Computed values

compound, symmetry, case, measured, method, remark, result
CoSrAsO₆, "P312, #149", -, -, r2SCAN+rVV10, doubtful, calculated widest band gap in the vicinity of the Fermi level 0.558 eV
CdTlRbSe₂, "C2/m, #12", -, -, optB88-vdW, -, calculated widest band gap in the vicinity of the Fermi level 1.349 eV; calculated electronic gap between occupied and empty levels 1.349 eV
CoLiRb₂Cl₆, "P3̄m1, #164", -, -, HSE06, -, calculated widest band gap in the vicinity of the Fermi level 3.341 eV; calculated electronic gap between occupied and empty levels 3.341 eV
M-type LuTaO4, C2/c, "Pt substituting for Ta, 1 in 4", -, r2SCAN+rVV10, -, calculated widest band gap in the vicinity of the Fermi level 1.698 eV; calculated electronic gap between occupied and empty levels 0.442 eV
AgNCO, "P2₁/m, #11", -, -, EV93, -, calculated widest band gap in the vicinity of the Fermi level 2.376 eV; calculated electronic gap between occupied and empty levels 2.376 eV
Co₃Se₄O₁₀Cl₂, "C2/m, #12", "neutral interstitial H atom (Hᵢ), 38-atom host supercell", -, PBE0, -, calculated widest band gap in the vicinity of the Fermi level 3.177 eV; calculated electronic gap between occupied and empty levels 3.177 eV; total magnetic moment per cell 17 μ_B; largest atomic spin magnetic moment 2.687 μ_B
zinc-blende ZnSe, -, "Te-for-Se substitution (Te_Se), 1 in every 16 substituted", "undoped ZnSe (F-43m): band gap 2.58 eV (298 K, direct)", HSE06, -, calculated widest band gap in the vicinity of the Fermi level 2.342 eV; calculated electronic gap between occupied and empty levels 2.342 eV
UCs₂S₄, "I4/mmm, #139", "Ta-for-U substitution (Ta_U), 1 in every 5 substituted", -, HSE06, "doubtful: the k-mesh, or the interpolation on it, may be too coarse", calculated widest band gap in the vicinity of the Fermi level 1.106 eV
monoclinic CaGe₂O₅, -, "Co-for-Ca substitution (Co_Ca), 1 in every 4 substituted", -, HSE12, -, calculated widest band gap in the vicinity of the Fermi level 5.101 eV; calculated electronic gap between occupied and empty levels 5.101 eV; total magnetic moment per cell 3 μ_B; largest atomic spin magnetic moment 2.732 μ_B
Sn₂ZnCdRb₄, "C2/m, #12", "In-for-Zn substitution (In_Zn), 1 in every 4 substituted", -, HSE06, -, calculated widest band gap in the vicinity of the Fermi level 0.328 eV; calculated electronic gap between occupied and empty levels 0.000 eV
In3Ga5N8, Pm, "neutral Ga vacancy (site 4 of 5), 32-atom cell", -, r2SCAN+D3(BJ), -, calculated widest band gap in the vicinity of the Fermi level 0.351 eV; calculated electronic gap between occupied and empty levels 0.351 eV
TaBi₃O₇, "C222₁, #20", -, -, AM05, -, calculated widest band gap in the vicinity of the Fermi level 2.374 eV; calculated electronic gap between occupied and empty levels 2.374 eV